compound; system; method; remark; result
non-crystalline In–Ga–Zn oxide with [In]:[Ga]:[Zn] = 4:1:1; "O atom (bonded to 2 Ga and 1 Zn; 2.48 Å from the defect) at an O vacancy with one H 4.2 Å away (charge -1; as H on metal; the missing O was bonded to 1 In and 2 Ga; the metals nearest to the vacant site are Zn at 1.7 Å, In at 1.8 Å, In at 2.3 Å, In at 2.4 Å and Ga at 3.5 Å)"; LAK on r2SCAN geometries; "such values missed their lab check; a learned potential made the glass; metals trap two of the electrons, and in HSE06 such forms are almost never as stable as charge +1"; C_Q(¹⁷O) 5.03 MHz
a-In-Ga-O (cation ratio In:Ga = 1:5); "O atom (bonded to 3 Ga; 3.16 Å from the defect) at an O vacancy holding one H (charge -1; as H on metal; the missing O was bonded to 1 In and 2 Ga; nearest metals Ga at 1.4 Å, Ga at 1.6 Å, In at 2.4 Å, Ga at 2.9 Å and Ga at 3.4 Å)"; r2SCAN; "such values missed their lab check; a learned potential made the glass; metals trap two of the electrons, and in HSE06 such forms are almost never as stable as charge +1"; "C_Q(¹⁷O) 4.31 MHz; electric field gradient asymmetry parameter 0.12"
amorphous In-Ga-Zn oxide (In:Ga:Zn = 2:3:1); "O atom (bonded to 1 In and 2 Zn; 3.30 Å from the defect) at an O vacancy (charge 0; the missing O was bonded to 1 In, 1 Ga and 2 Zn; nearest metals Ga at 1.3 Å, Zn at 1.8 Å, Zn at 1.9 Å, In at 2.4 Å and In at 3.3 Å)"; LAK on r2SCAN geometries; "such values missed their lab check; a learned potential made the glass"; C_Q(¹⁷O) 3.86 MHz
amorphous Ga-Zn oxide (Ga:Zn = 2:1); O atom (bonded to 2 Ga and 1 Zn at 1.88 to 2.03 Å), defect-free, quenched sample 3; HSE06 on r2SCAN geometries; "such values missed their lab check; a learned potential made the glass"; C_Q(¹⁷O) 5.75 MHz
a-Ga-Zn-O (cation ratio Ga:Zn = 1:1); "O atom (bonded to 2 Ga and 1 Zn; 3.46 Å from the defect) at interstitial H (charge -1; as H on metal; nearest metals Ga at 1.5 Å, Zn at 2.1 Å, Ga at 2.7 Å, Zn at 2.9 Å and Ga at 3.1 Å)"; HSE06 on r2SCAN geometries; "such values missed their lab check; a learned potential made the glass; usually not the lowest form at this charge; includes a lasting rearrangement of the glass"; C_Q(¹⁷O) 6.18 MHz
a-In-Ga-O (cation ratio In:Ga = 3:1); O atom (bonded to 4 In at 2.10 to 2.23 Å), defect-free, quenched sample 8; HSE06 on r2SCAN geometries; "such values missed their lab check; a learned potential made the glass"; C_Q(¹⁷O) -2.71 MHz
amorphous In-Ga-Zn oxide (In:Ga:Zn = 5:1:3); "O atom (bonded to 3 In and 1 Zn; 3.86 Å from the defect) at interstitial H (charge +1; as a hydroxyl; nearest metals Zn at 2.4 Å, Zn at 2.5 Å, Zn at 2.5 Å, In at 2.6 Å and In at 2.7 Å)"; LAK on r2SCAN geometries; "such values missed their lab check; a learned potential made the glass; the structure isn't a minimum in HSE06; includes a lasting rearrangement of the glass"; C_Q(¹⁷O) -2.60 MHz
a-Ga-Zn-O (cation ratio Ga:Zn = 1:5); "O atom (bonded to 4 Zn; 2.98 Å from the defect) at interstitial H (charge -1; as H on metal; nearest metals Zn at 1.6 Å, Zn at 1.7 Å, Zn at 3.1 Å, Zn at 3.5 Å and Ga at 3.5 Å)"; LAK on r2SCAN geometries; "such values missed their lab check; a learned potential made the glass; usually not the lowest form at this charge; includes a lasting rearrangement of the glass"; C_Q(¹⁷O) -1.97 MHz
a-Ga-Zn-O (cation ratio Ga:Zn = 5:1); "O atom (bonded to 3 Ga; 3.00 Å from the defect) at an O vacancy (charge +2; the missing O was bonded to 3 Ga; nearest metals Ga at 2.1 Å, Ga at 2.6 Å, Ga at 2.7 Å, Ga at 2.9 Å and Ga at 3.8 Å)"; LAK on r2SCAN geometries; "such values missed their lab check; a learned potential made the glass; includes a lasting rearrangement of the glass"; C_Q(¹⁷O) 4.04 MHz
non-crystalline In–Ga–Zn oxide with [In]:[Ga]:[Zn] = 1:4:1; "O atom (bonded to 2 Ga and 1 Zn; 3.00 Å from the defect) (the higher in coupling of 2 such) at an O vacancy holding one H (charge +1; as H on metal; the missing O was bonded to 1 In, 2 Ga and 1 Zn; nearest metals Ga at 1.8 Å, In at 2.3 Å, Ga at 2.8 Å, Zn at 2.9 Å and Zn at 3.2 Å)"; HSE06 on r2SCAN geometries; "such values missed their lab check; a learned potential made the glass"; C_Q(¹⁷O) 5.89 MHz
amorphous In-Zn oxide (In:Zn = 2:1); "O atom (bonded to 3 In and 1 Zn; 3.61 Å from the defect) at an O vacancy holding two H (charge 0; as two H on metals; the missing O was bonded to 1 In and 2 Zn; nearest metals Zn at 2.0 Å, In at 2.1 Å, Zn at 2.3 Å, In at 3.4 Å and In at 3.4 Å)"; r2SCAN; "such values missed their lab check; a learned potential made the glass; the sign means little, as η is near 1"; "C_Q(¹⁷O) 0.40 MHz; electric field gradient asymmetry parameter 0.92"
non-crystalline In–Ga–Zn oxide with [In]:[Ga]:[Zn] = 3:2:1; O atom (bonded to 2 Ga and 1 Zn at 1.82 to 1.96 Å), defect-free, quenched sample 6; r2SCAN; "such values missed their lab check; a learned potential made the glass"; "C_Q(¹⁷O) 4.92 MHz; electric field gradient asymmetry parameter 0.82"
non-crystalline In–Ga–Zn oxide with [In]:[Ga]:[Zn] = 2:1:1; "O atom (bonded to 3 In; 3.77 Å from the defect) at an O vacancy (charge +2; the missing O was bonded to 3 In and 1 Ga; nearest metals In at 2.2 Å, In at 2.3 Å, Ga at 2.4 Å, In at 2.5 Å and In at 3.3 Å)"; HSE06 on r2SCAN geometries; "such values missed their lab check; a learned potential made the glass; the sign means little, as η is near 1"; C_Q(¹⁷O) 3.59 MHz
a-In-Ga-O (cation ratio In:Ga = 1:2); "O atom (bonded to 1 In and 2 Ga; 3.26 Å from the defect) at interstitial H (charge -1; as a hydroxyl; nearest metals Ga at 2.5 Å, Ga at 2.6 Å, In at 2.9 Å, In at 3.1 Å and Ga at 3.3 Å)"; LAK on r2SCAN geometries; "such values missed their lab check; a learned potential made the glass; it may ionize in a larger cell; metals trap two of the electrons, and in HSE06 such forms are almost never as stable as charge +1"; C_Q(¹⁷O) 3.97 MHz
a-In-Zn-O (cation ratio In:Zn = 1:1); "O atom (bonded to 3 In and 1 Zn; 3.94 Å from the defect) at interstitial H (charge -1; as H on metal; nearest metals Zn at 1.7 Å, Zn at 1.8 Å, Zn at 2.8 Å, Zn at 3.1 Å and In at 3.5 Å)"; LAK on r2SCAN geometries; "such values missed their lab check; a learned potential made the glass; usually not the lowest form at this charge"; C_Q(¹⁷O) 2.33 MHz
amorphous In-Ga-Zn oxide (In:Ga:Zn = 5:1:6); "O atom (bonded to 2 In, 1 Ga and 1 Zn; 3.85 Å from the defect) at an O vacancy holding one H (charge -1; as H on metal; the missing O was bonded to 4 In; nearest metals In at 1.5 Å, In at 2.1 Å, In at 2.2 Å, In at 2.5 Å and Zn at 3.7 Å)"; LAK on r2SCAN geometries; "such values missed their lab check; a learned potential made the glass; it may ionize in a larger cell; metals trap two of the electrons, and in HSE06 such forms are almost never as stable as charge +1"; C_Q(¹⁷O) -2.61 MHz
amorphous In-Ga-Zn oxide (In:Ga:Zn = 1:2:1); "O atom (bonded to 2 In and 1 Zn; 3.32 Å from the defect) at an O vacancy holding one H (charge +1; as H on metal; the missing O was bonded to 2 In and 1 Ga; nearest metals Ga at 1.9 Å, In at 2.3 Å, In at 2.3 Å, Zn at 3.0 Å and In at 3.7 Å)"; LAK on r2SCAN geometries; "such values missed their lab check; a learned potential made the glass"; C_Q(¹⁷O) -4.57 MHz
a-Ga-Zn-O (cation ratio Ga:Zn = 1:2); "O atom (bonded to 1 Ga and 3 Zn; 3.32 Å from the defect) at interstitial H (charge -1; as a hydroxyl; nearest metals Zn at 2.5 Å, Ga at 2.5 Å, Zn at 2.6 Å, Zn at 2.7 Å and Zn at 3.0 Å)"; HSE06 on r2SCAN geometries; "such values missed their lab check; a learned potential made the glass; metals trap two of the electrons, and in HSE06 such forms are almost never as stable as charge +1; includes a lasting rearrangement of the glass"; C_Q(¹⁷O) -3.04 MHz
amorphous In-Ga oxide (In:Ga = 2:1); "O atom (bonded to 4 In; 3.97 Å from the defect) at interstitial H (charge +1; as a hydroxyl; nearest metals Ga at 2.5 Å, In at 2.7 Å, In at 2.8 Å, Ga at 3.1 Å and In at 3.1 Å)"; r2SCAN; "such values missed their lab check; a learned potential made the glass; includes a lasting rearrangement of the glass"; "C_Q(¹⁷O) -3.64 MHz; electric field gradient asymmetry parameter 0.65"
a-In-Zn-O (cation ratio In:Zn = 5:1); "O atom (bonded to 3 In and 1 Zn; 2.85 Å from the defect) at an O vacancy with one H 2.3 Å away (charge -1; as H on metal; the missing O was bonded to 1 In and 2 Zn; the metals nearest to the vacant site are Zn at 1.5 Å, Zn at 1.6 Å, In at 1.8 Å, In at 3.0 Å and In at 3.7 Å)"; HSE06 on r2SCAN geometries; "such values missed their lab check; a learned potential made the glass; it may ionize in a larger cell; metals trap two of the electrons, and in HSE06 such forms are almost never as stable as charge +1"; C_Q(¹⁷O) 1.71 MHz
a-In-Zn-O (cation ratio In:Zn = 1:2); "O atom (bonded to 1 In and 3 Zn; 2.68 Å from the defect) at an O vacancy with one H 2.5 Å away (charge -1; as H on metal; the missing O was bonded to 1 In and 3 Zn; the metals nearest to the vacant site are In at 1.6 Å, Zn at 1.8 Å, Zn at 1.8 Å, Zn at 2.1 Å and In at 3.4 Å)"; LAK on r2SCAN geometries; "such values missed their lab check; a learned potential made the glass; it may ionize in a larger cell; metals trap two of the electrons, and in HSE06 such forms are almost never as stable as charge +1"; C_Q(¹⁷O) -3.19 MHz
non-crystalline In–Ga–Zn oxide with [In]:[Ga]:[Zn] = 3:1:1; "O atom (bonded to 4 In; 3.72 Å from the defect) at an O vacancy holding one H (charge -1; as H on metal; the missing O was bonded to 2 In, 1 Ga and 1 Zn; nearest metals Zn at 2.0 Å, Ga at 2.1 Å, In at 2.3 Å, In at 2.5 Å and In at 3.2 Å)"; LAK on r2SCAN geometries; "such values missed their lab check; a learned potential made the glass; it may ionize in a larger cell; metals trap two of the electrons, and in HSE06 such forms are almost never as stable as charge +1"; C_Q(¹⁷O) 3.55 MHz
non-crystalline In–Ga–Zn oxide with [In]:[Ga]:[Zn] = 1:1:2; "O atom (bonded to 2 In and 2 Zn; 2.41 Å from the defect) at an O vacancy (charge +2; the missing O was bonded to 1 In and 2 Zn; nearest metals Zn at 2.0 Å, Zn at 2.4 Å, In at 2.7 Å, Ga at 3.1 Å and Ga at 3.5 Å)"; HSE06 on r2SCAN geometries; "such values missed their lab check; a learned potential made the glass"; C_Q(¹⁷O) -2.16 MHz
a-In-Zn-O (cation ratio In:Zn = 1:3); "O atom (bonded to 2 In and 2 Zn; to 3 In and 2 Zn without the defect; 3.26 Å from the defect) at an O vacancy (charge +2; the missing O was bonded to 1 In and 3 Zn; nearest metals Zn at 2.3 Å, In at 2.3 Å, Zn at 2.6 Å, Zn at 2.7 Å and Zn at 2.7 Å)"; LAK on r2SCAN geometries; "such values missed their lab check; a learned potential made the glass"; C_Q(¹⁷O) 0.90 MHz
InGaZnO4 (amorphous, quench rate = 270 K/ps); "O atom (bonded to 1 In and 2 Ga; 3.13 Å from the defect) at an O vacancy (charge +2; the missing O was bonded to 1 In, 1 Ga and 1 Zn; nearest metals Zn at 1.9 Å, In at 2.2 Å, Zn at 2.5 Å, Ga at 3.1 Å and Zn at 3.4 Å)"; HSE06 on r2SCAN geometries; "such values missed their lab check; a learned potential made the glass; includes a lasting rearrangement of the glass; the sign means little, as η is near 1"; C_Q(¹⁷O) -2.80 MHz
non-crystalline In–Ga–Zn oxide with [In]:[Ga]:[Zn] = 1:3:6; O atom (bonded to 2 In and 2 Zn at 1.90 to 2.33 Å), defect-free, quenched sample 8; HSE06 on r2SCAN geometries; "such values missed their lab check; a learned potential made the glass"; C_Q(¹⁷O) -2.99 MHz
non-crystalline In–Ga–Zn oxide with [In]:[Ga]:[Zn] = 10:1:1; "O atom (bonded to 3 In and 1 Ga; 3.68 Å from the defect) at an O vacancy (charge +2; the missing O was bonded to 2 In and 1 Zn; nearest metals Zn at 2.2 Å, In at 2.3 Å, In at 2.9 Å, Ga at 3.0 Å and In at 3.6 Å)"; HSE06 on r2SCAN geometries; "such values missed their lab check; a learned potential made the glass"; C_Q(¹⁷O) 3.13 MHz
amorphous In-Ga-Zn oxide (In:Ga:Zn = 2:1:2); O atom (bonded to 3 In and 1 Zn at 1.99 to 2.17 Å), defect-free, quenched sample 5; HSE06 on r2SCAN geometries; "such values missed their lab check; a learned potential made the glass"; C_Q(¹⁷O) -2.09 MHz
non-crystalline In–Ga–Zn oxide with [In]:[Ga]:[Zn] = 1:1:4; "O atom (bonded to 1 In, 1 Ga and 1 Zn; to 1 In, 1 Ga and 2 Zn without the defect; 3.95 Å from the defect) at an O vacancy holding one H (charge -1; as H on metal; the missing O was bonded to 2 Ga and 2 Zn; nearest metals Zn at 1.3 Å, Ga at 1.9 Å, Ga at 2.4 Å, Zn at 2.5 Å and Zn at 2.9 Å)"; LAK on r2SCAN geometries; "such values missed their lab check; a learned potential made the glass; metals trap two of the electrons, and in HSE06 such forms are almost never as stable as charge +1"; C_Q(¹⁷O) 5.37 MHz
Ga2O3 in the amorphous state; "O atom (bonded to 3 Ga; 2.44 Å from the defect) at an O vacancy with one H 2.6 Å away (charge -1; as H on metal; the missing O was bonded to 4 Ga; the metals nearest to the vacant site are Ga at 1.5 Å, Ga at 1.8 Å, Ga at 2.3 Å, Ga at 2.3 Å and Ga at 3.3 Å)"; LAK on r2SCAN geometries; "such values missed their lab check; a learned potential made the glass; metals trap two of the electrons"; C_Q(¹⁷O) 7.09 MHz
non-crystalline In–Ga–Zn oxide with [In]:[Ga]:[Zn] = 2:1:3; "O atom (bonded to 1 In, 1 Ga and 2 Zn; 2.52 Å from the defect) at interstitial H (charge -1; as a hydroxyl; nearest metals In at 2.3 Å, In at 2.5 Å, Zn at 2.5 Å, Zn at 2.6 Å and Zn at 2.7 Å)"; r2SCAN; "such values missed their lab check; a learned potential made the glass; metals trap two of the electrons, and in HSE06 such forms are almost never as stable as charge +1"; "C_Q(¹⁷O) 2.33 MHz; electric field gradient asymmetry parameter 0.86"